DFT results

Formula  Space group  Case  Functional  Remark  Result
aluminium arsenide  -  Hf_Al, charge +1, no free-carrier scattering  HSE06 (partly with r²SCAN force constants) + T-matrix and Boltzmann transport  the same calculation in r2SCAN missed its lab check on dopants that give free carriers; the defect's scattering is probably a little low  κ_L at 300 K with 1 × 10¹⁷ defects/cm³ 99.2 W/m-K; lattice thermal conductivity κ_L (300 K, 1e18 defects/cm³) 92.5 W/m-K; k_L (300 K, defect conc. 1e19 cm⁻³) 65.8 W/m-K; lattice contribution to the thermal conductivity at 300 K with 1 × 10²⁰ defects per cm³ 27.7 W/m-K; lattice thermal conductivity κ_L (300 K, 1e21 defects/cm³) 8.82 W/m-K
zinc monoxide  -  C_Zn, charge +2, C relaxed off the site, no free-carrier scattering, 1e20 defects/cm³, averaged over directions  PBEsol (partly with r²SCAN force constants) + T-matrix and Boltzmann transport  the same calculation in r2SCAN missed its lab check on dopants that give free carriers; the defect's scattering is probably a little low; rough, as an atom is too loosely held to be harmonic  κ_L (300 K, boundary MFP 20 nm) 6.71 W/m-K; κ_L (300 K, boundary MFP 100 nm) 9.54 W/m-K; κ_L (300 K, boundary MFP 1000 nm) 11.9 W/m-K
zincblende GeSi  -  Alᵢ, ordered model, charge +1, no free-carrier scattering, 1e20 defects/cm³  HSE06 (partly with r²SCAN force constants) + T-matrix and Boltzmann transport  the same calculation in r2SCAN missed its lab check on dopants that give free carriers; from a small supercell, whose images affect the defect strongly; the real, disordered material conducts heat much less well  κ_L (300 K, boundary MFP 20 nm) 8.26 W/m-K; κ_L (300 K, boundary MFP 100 nm) 18.0 W/m-K; κ_L (300 K, boundary MFP 1000 nm) 37.8 W/m-K
beta-trisilicon tetranitride  -  Asᵢ, charge +2, 1 unpaired electron, no free-carrier scattering, 1e20 defects/cm³, averaged over directions  HSE06 (partly with r²SCAN force constants) + T-matrix and Boltzmann transport  the same calculation in r2SCAN missed its lab check on dopants that give free carriers; the defect's scattering is probably a little low; leaves out scattering by the defect's spin or reorientation; this method makes the pure crystal's conductivity far too high; rough, as an atom is too loosely held to be harmonic  κ_L (300 K, boundary MFP 20 nm) 20.9 W/m-K; κ_L (300 K, boundary MFP 100 nm) 46.5 W/m-K; κ_L (300 K, boundary MFP 1000 nm) 86.0 W/m-K
cubic boron nitride  -  Liᵢ, charge +1, no free-carrier scattering, 1e20 defects/cm³  PBEsol (partly with r²SCAN force constants) + T-matrix and Boltzmann transport  the same calculation in r2SCAN missed its lab check on dopants that give free carriers; the defect's scattering is probably a little low  lattice thermal conductivity κ_L at 300 K with the defect modeled as a massless force-constant perturbation 686 W/m-K
gallium mononitride  -  Ba_Ga, charge -1, no free-carrier scattering, averaged over directions  PBEsol (partly with r²SCAN force constants) + T-matrix and Boltzmann transport  the same calculation in r2SCAN missed its lab check on dopants that give free carriers; the defect's scattering is probably a little low; from a small supercell, whose images affect the defect strongly  κ_L at 300 K with 1 × 10¹⁷ defects/cm³ 223 W/m-K; lattice thermal conductivity κ_L (300 K, 1e18 defects/cm³) 210 W/m-K; k_L (300 K, defect conc. 1e19 cm⁻³) 165 W/m-K; lattice contribution to the thermal conductivity at 300 K with 1 × 10²⁰ defects per cm³ 77.5 W/m-K
cubic diamond (carbon)  -  Li_C, charge +1, 2 unpaired electrons, Li relaxed off the site, no free-carrier scattering, 1e20 defects/cm³  r²SCAN + T-matrix and Boltzmann transport  this method missed its lab check on dopants that give free carriers; leaves out scattering by the defect's spin or reorientation; rough, as an atom is too loosely held to be harmonic  lattice thermal conductivity at 300 K with defect scattering from the mass difference only 2000 W/m-K; LTC at 300 K with the defect modelled solely by changes in interatomic force constants 627 W/m-K
3C-carborundum  #216  Y_Si, charge -1, no free-carrier scattering, 1e20 defects/cm³  r²SCAN + T-matrix and Boltzmann transport  this method missed its lab check on dopants that give free carriers; the defect's scattering is probably a little low; may not be converged in the phonon mesh  κ_L (300 K, boundary MFP 20 nm) 30.0 W/m-K; κ_L (300 K, boundary MFP 100 nm) 64.4 W/m-K; κ_L (300 K, boundary MFP 1000 nm) 99.6 W/m-K
aluminium antimonide  -  C_Sb, charge -1, no free-carrier scattering, 1e20 defects/cm³  HSE06 (partly with r²SCAN force constants) + T-matrix and Boltzmann transport  the same calculation in r2SCAN missed its lab check on dopants that give free carriers; the defect's scattering is probably a little low  κ_L (300 K, boundary MFP 20 nm) 3.96 W/m-K; κ_L (300 K, boundary MFP 100 nm) 7.90 W/m-K; κ_L (300 K, boundary MFP 1000 nm) 15.6 W/m-K
IGZO  #160  vacant O lattice site, ordered model, (1 Zn + 3 In)-coordinated O site, neutral, 1e20 defects/cm³, averaged over directions  HSE06 (partly with r²SCAN force constants) + T-matrix and Boltzmann transport  the same calculation in r2SCAN missed its lab check; the real, disordered material conducts heat much less well; a lower structure may have been missed; this charge state may not be the stable one  κ_L (300 K, boundary MFP 20 nm) 5.12 W/m-K; κ_L (300 K, boundary MFP 100 nm) 8.09 W/m-K; κ_L (300 K, boundary MFP 1000 nm) 12.2 W/m-K
gallium monoarsenide  -  Sn_Ga, charge +1, no free-carrier scattering, 1e20 defects/cm³  PBEsol (partly with r²SCAN force constants) + T-matrix and Boltzmann transport  the same calculation in r2SCAN missed its lab check on dopants that give free carriers; the defect's scattering is probably a little low  LTC at 300 K with the defect modelled solely by changes in interatomic force constants 34.5 W/m-K
elemental silicon  -  Zr_Si, neutral, Zr relaxed off the site, 1e20 defects/cm³  PBEsol (partly with r²SCAN force constants) + T-matrix and Boltzmann transport  the same calculation in r2SCAN missed its lab check; from a small supercell, whose images affect the defect strongly  lattice thermal conductivity at 300 K with defect scattering from the mass difference only 76.0 W/m-K; LTC at 300 K with the defect modelled solely by changes in interatomic force constants 64.2 W/m-K
aluminium nitride  -  Re_Al, charge +2, 2 unpaired electrons, no free-carrier scattering, 1e20 defects/cm³, averaged over directions  PBEsol (partly with r²SCAN force constants) + T-matrix and Boltzmann transport  the same calculation in r2SCAN missed its lab check on dopants that give free carriers; leaves out scattering by the defect's spin or reorientation  lattice thermal conductivity at 300 K with defect scattering from the mass difference only 112 W/m-K
indium monophosphide  -  Au_In, charge -2, no free-carrier scattering  HSE06 (partly with r²SCAN force constants) + T-matrix and Boltzmann transport  the same calculation in r2SCAN missed its lab check on dopants that give free carriers; the defect's scattering is probably a little low  κ_L at 300 K with 1 × 10¹⁷ defects/cm³ 70.5 W/m-K; lattice thermal conductivity κ_L (300 K, 1e18 defects/cm³) 63.8 W/m-K; k_L (300 K, defect conc. 1e19 cm⁻³) 46.9 W/m-K; lattice contribution to the thermal conductivity at 300 K with 1 × 10²⁰ defects per cm³ 24.1 W/m-K; lattice thermal conductivity κ_L (300 K, 1e21 defects/cm³) 10.1 W/m-K
α-aluminum(III) oxide  #167  Cu_Al, neutral, 2 unpaired electrons, 1e20 defects/cm³, averaged over directions  PBEsol (partly with r²SCAN force constants) + T-matrix and Boltzmann transport  the same calculation in r2SCAN missed its lab check; leaves out scattering by the defect's spin or reorientation  lattice thermal conductivity at 300 K with defect scattering from the mass difference only 32.7 W/m-K; LTC at 300 K with the defect modelled solely by changes in interatomic force constants 35.4 W/m-K
wurtzite beryllium monoxide  -  In_Be, charge +1, no free-carrier scattering, 1e20 defects/cm³, averaged over directions  HSE06 (partly with r²SCAN force constants) + T-matrix and Boltzmann transport  the same calculation in r2SCAN missed its lab check on dopants that give free carriers; the defect's scattering is probably a little low; from a small supercell, whose images affect the defect strongly  κ_L (300 K, boundary MFP 20 nm) 44.6 W/m-K; κ_L (300 K, boundary MFP 100 nm) 93.4 W/m-K; κ_L (300 K, boundary MFP 1000 nm) 134 W/m-K
bixbyite In2O3  Ia-3  As on O's site, charge +1, As relaxed off the site, no free-carrier scattering, 1e20 defects/cm³  PBEsol (partly with r²SCAN force constants) + T-matrix and Boltzmann transport  the same calculation in r2SCAN missed its lab check on dopants that give free carriers; the defect's scattering is probably a little low  LTC at 300 K with the defect modelled solely by changes in interatomic force constants 9.52 W/m-K
cubic boron monoarsenide  #216  Nᵢ, charge +1, no free-carrier scattering, 1e20 defects/cm³  PBEsol (partly with r²SCAN force constants) + T-matrix and Boltzmann transport  the same calculation in r2SCAN missed its lab check on dopants that give free carriers; from a small supercell, whose images affect the defect strongly; rough, as an atom is too loosely held to be harmonic; rough, as its distortion may be an artifact of one k-point  lattice thermal conductivity κ_L at 300 K with the defect modeled as a massless force-constant perturbation 145 W/m-K
indium monoarsenide  -  Fᵢ, charge -1, no free-carrier scattering, 1e20 defects/cm³  HSE06 (partly with r²SCAN force constants) + T-matrix and Boltzmann transport  the same calculation in r2SCAN missed its lab check on dopants that give free carriers; the defect's scattering is probably a little low  κ_L (300 K, boundary MFP 20 nm) 2.85 W/m-K; κ_L (300 K, boundary MFP 100 nm) 5.82 W/m-K; κ_L (300 K, boundary MFP 1000 nm) 11.5 W/m-K
germanium  -  Ga_Ge, charge -1, no free-carrier scattering, 1e20 defects/cm³  r²SCAN + T-matrix and Boltzmann transport  this method missed its lab check on dopants that give free carriers  lattice thermal conductivity at 300 K with defect scattering from the mass difference only 60.3 W/m-K; LTC at 300 K with the defect modelled solely by changes in interatomic force constants 56.7 W/m-K
beta-gallium sesquioxide  #12  P_O, threefold (two tetrahedral Ga neighbors) O site, charge -1, P relaxed off the site, no free-carrier scattering, 1e20 defects/cm³, axes b < c < a  HSE06 (partly with r²SCAN force constants) + T-matrix and Boltzmann transport  the same calculation in r2SCAN missed its lab check on dopants that give free carriers; the defect's scattering is probably a little low  lattice thermal conductivity κ_lat in the [100] direction at 300 K 10.0 W/m-K; lattice thermal conductivity along the b axis at 300 K 15.0 W/m-K; lattice thermal conductivity κ_L along c* at 300 K 13.3 W/m-K
gallium monophosphide  -  H_P, neutral, H relaxed off the site, like an interstitial beside a vacancy  HSE06 (partly with r²SCAN force constants) + T-matrix and Boltzmann transport  the same calculation in r2SCAN missed its lab check  κ_L at 300 K with 1 × 10¹⁷ defects/cm³ 113 W/m-K; lattice thermal conductivity κ_L (300 K, 1e18 defects/cm³) 104 W/m-K; k_L (300 K, defect conc. 1e19 cm⁻³) 71.4 W/m-K; lattice contribution to the thermal conductivity at 300 K with 1 × 10²⁰ defects per cm³ 32.7 W/m-K; lattice thermal conductivity κ_L (300 K, 1e21 defects/cm³) 13.4 W/m-K